Calculated properties

AuAsTe in Pca2<sub>1</sub>, atomically thin sheet, 2L by rVV10 -> electron affinity 4.47 eV
(1 0 0) AuAg<sub>2</sub>SiSe<sub>4</sub> surface in I-42m, 11.5 Å thick by BEEF-vdW -> electron affinity 5.85 eV
(1 0 0) CaMgSi<sub>2</sub>P<sub>4</sub> surface in I-4, 12.6 Å thick by r2SCAN -> electron affinity 4.38 eV
(0 1 0) lead monosulfide surface in P2<sub>1</sub>/m, 6.0 Å thick by WC -> electron affinity 3.99 eV; vs experiment: PbS (Fm-3m): electron affinity = 4.6 eV (300 K)
(1 1 0) Sr<sub>2</sub>AuSb surface in Fm-3m, 13.7 Å thick by HSE06 -> electron affinity 2.77 eV
beta-SrCN2 in R-3m, (11-20) surface, 7.9 Å film by PBEsol -> electron affinity 1.51 eV
CdHgS2 in R3m, (11-20) surface, 8.3 Å film by LDA -> electron affinity 4.99 eV
NaPSe3 in C2/m, (010) surface, 7.7 Å film by HSE06 -> electron affinity 2.98 eV
Zn5Se3Te2 in R3m, (11-20) surface, 8.2 Å film by HSE06 -> electron affinity 3.36 eV
(1 0 0) disodium peroxide surface in Immm, 12.5 Å thick by r2SCAN+D4 -> electron affinity 1.07 eV
BaReF6 in R-3m, (11-20) surface, 7.5 Å film by HSE06 -> electron affinity 3.06 eV
(0 1 0) TeSO<sub>4</sub> surface in Ima2, 12.3 Å thick by BEEF-vdW -> electron affinity 4.37 eV
(10-10) wurtzite cadmium(II) selenide surface in P6<sub>3</sub>mc, 11.2 Å thick by PBEsol -> electron affinity 4.56 eV; vs experiment: CdSe (hexagonal, P63mc): electron affinity = 4.95 eV
(0 1 0) ZrTi<sub>2</sub>GeO<sub>8</sub> surface in Cmm2, 9.9 Å thick by LDA -> electron affinity 6.34 eV
(1 0 0) ordered PbSe<sub>0.5</sub>Te<sub>0.5</sub> surface in I4<sub>1</sub>/amd, 9.4 Å thick by LDA -> electron affinity 4.19 eV
LuScS2Br2, sheet by N12-SX (remark: doubtful) -> electron affinity 3.91 eV
AuCoF<sub>6</sub> in P-1, atomically thin sheet, 2L by r2SCAN -> electron affinity 7.33 eV
(1 0 0) PdTl<sub>2</sub>Br<sub>2</sub>Cl<sub>4</sub> surface in I4/mmm, 10.4 Å thick by r2SCAN -> electron affinity 6.23 eV
(11-20) CsYMnBr<sub>6</sub> surface in P312, 7.0 Å thick by HISS -> electron affinity 2.60 eV
(0 0 1) LiBiF<sub>4</sub> surface in I4<sub>1</sub>/a, 11.2 Å thick by LDA -> electron affinity 3.47 eV
Pt3Se4Te2, V substituting for Pt (next to 3 Se and 3 Te) in a sheet, 1 in 9 by PBEsol (remark: doubtful) -> electron affinity 4.63 eV
(11-20) ordered Cd<sub>0.6</sub>Hg<sub>0.4</sub>Se<sub>0.2</sub>Te<sub>0.8</sub> surface in R3m, 9.1 Å thick by rVV10 -> electron affinity 4.35 eV
Mg2ZnTe3 in Cc, (010) surface, 13.4 Å film by HSE06 -> electron affinity 3.20 eV
(0 1 0) SrCuInS<sub>3</sub> surface in P2<sub>1</sub>/m, 7.8 Å thick by r2SCAN+D3(BJ)-ATM -> electron affinity 3.12 eV
(1 1 0) YSO surface in Cmce, 7.7 Å thick by PBEsol -> electron affinity 2.61 eV
potassium tetrachloridoferrate(III) in P2<sub>1</sub>/c, (0 0 1)-oriented surface, 9.7 Å thick by HSEsol -> electron affinity 5.07 eV
ordered GaTe<sub>0.25</sub>Se<sub>0.25</sub>S<sub>0.5</sub>, atomically thin sheet by LDA (remark: doubtful) -> electron affinity 4.15 eV
(1 1 0) BaMgH<sub>4</sub> surface in Cmcm, 7.9 Å thick by PBEsol -> electron affinity 1.19 eV
Ca3FeN3 in Cmcm, (001) surface, 7.4 Å film by MS1 -> electron affinity 2.86 eV
(0 1 0) CuGa<sub>2</sub>AsSe<sub>2</sub> surface in Cmc2<sub>1</sub>, 10.3 Å thick by r2SCAN -> electron affinity 3.91 eV
(1 0 0) ordered Ga<sub>0.8</sub>Al<sub>0.2</sub>As surface in I-4, 9.0 Å thick by r2SCAN -> electron affinity 4.04 eV
(1 0 0) BaMg<sub>2</sub>As<sub>2</sub> surface in I4/mmm, 12.9 Å thick by r2SCAN -> electron affinity 3.18 eV